Calculated properties

According to PBEsol, ordered In₀.₂Ga₀.₈P in R3m (+2% [0001] uniaxial strain, lateral dimensions fixed) has a ΔE vs. the undeformed cell of 4.243 meV atom⁻¹ and a stress along the uniaxial loading direction (positive for tension) of 3.174 GPa.
According to r2SCAN, ordered Si₀.₅Ge₀.₅O₂ in Cc ((001) in-plane biaxial strain of +1.6%) has a ΔE vs. the undeformed cell of 1.657 meV atom⁻¹ and a mean biaxial stress (tension positive) of 1.054 GPa.
According to PBEsol, ordered Sn₀.₂₅Si₀.₁₂₅Ge₀.₆₂₅ in Cm ((001) in-plane biaxial strain of +1%) has a ΔE vs. the undeformed cell of 1.706 meV atom⁻¹ and a mean biaxial stress (tension positive) of 1.115 GPa.
According to PET-MAD-S 1.6 (machine-learned potential), Al₂PAsO₈ in Cmmm ([001]–[100] shear strain: +3.6%) has a ΔE vs. the undeformed cell of 8.401 meV atom⁻¹ and a shear stress component of 8.852 GPa.
According to vdW-DF-C09, ScHgRbF₆ in P312 (uniaxially strained by +1.2% along [11-20]) has a ΔE vs. the undeformed cell of 0.191 meV atom⁻¹ and a stress along the uniaxial loading direction (positive for tension) of 0.304 GPa.
According to vdW-DF3-opt2, Hg2Zn4S3Se3 in P3m1 (-1% uniaxial strain along [0001]) has a ΔE vs. the undeformed cell of 0.760 meV atom⁻¹ and a stress along the uniaxial loading direction (positive for tension) of -0.867 GPa.
At the PBEsol level, strontium hafnate in Cmcm ((001) in-plane biaxial strain of -2%) shows a ΔE vs. the undeformed cell of 9.924 meV atom⁻¹ and a mean biaxial stress (tension positive) of -5.890 GPa.
At the MACE-MPA-0 (machine-learned potential) level, Bi₃Ba₂ in Immm ((001) in-plane biaxial strain of -2%) shows a ΔE vs. the undeformed cell of 8.288 meV atom⁻¹ and a mean biaxial stress (tension positive) of -1.713 GPa.